Simulation summary

At the rSCAN level, Zn<sub>4</sub>S<sub>2</sub>SeTe in I-4, #82 shows an electron band mass of 0.15 m_e.
According to DFT-PBEsol, Ba2PdH4 in I4/mmm has an electron band mass of 0.57 m_e.
According to DFT-PBEsol, Mg<sub>2</sub>Cd<sub>3</sub>SSe<sub>4</sub> in Imm2, #44 has an electron band mass of 0.13 m_e.
According to DFT-PBEsol, B<sub>2</sub>S<sub>3</sub> in Cmc2<sub>1</sub>, #36 has an electron band mass of 0.50 m_e.
At the DFT-PBEsol level, BaPbTi3O8 in Cm shows an electron band mass of 2.12 m_e.
According to r2SCAN+D3(BJ)-ATM, Cs<sub>2</sub>Rb<sub>2</sub>NaLi<sub>3</sub>S<sub>4</sub> in Fmm2, #42 has an electron band mass of 0.34 m_e.
At the DFT-r2SCAN level, Ga<sub>4</sub>SeS<sub>3</sub>Te<sub>2</sub> in Cm, #8 (remark: doubtful) shows an electron band mass of 0.42 m_e.
At the DFT-r2SCAN level, Tl2HfBr2I4 in C2/m shows an electron band mass of 1.13 m_e.
At the DFT-PBEsol level, SrGe4Se5 in Immm shows an electron band mass of 0.12 m_e.
At the DFT (LDA) level, Ca2OsO6 in P-3 shows an electron band mass of 1.10 m_e.
According to DFT-r2SCAN, CdIn<sub>2</sub>PbO<sub>6</sub> in R-3, #148 has an electron band mass of 0.16 m_e.
According to SCAN, GaInS2 in R3m (remark: doubtful) has an electron band mass of 0.38 m_e.